Simulation summary

1. CuZn3S4 in P-43m: HSE06 energy of mixing from ZnS and CuS in the F-43m structure 61.26 meV/atom